crystal; symmetry; method; result
TaNbBi2; Pmm2; PBEsol; "shear modulus (Hill average) 50.33 GPa; Young's modulus (Hill average) 133.1 GPa; Poisson's ratio (Hill average) 0.322; longitudinal speed of sound in a polycrystal 3.863 km/s; transverse speed of sound in a polycrystal 1.980 km/s; elastic Debye temperature 234.3 K"
LiCd2GaO4; I-42m; MACE-MPA-0 (machine-learned potential); "shear modulus (Hill average) 28.54 GPa; Young's modulus (Hill average) 76.34 GPa; elastic constant C11 96.86 GPa; elastic constant C12 59.82 GPa; elastic constant C13 72.20 GPa; elastic constant C33 108.3 GPa"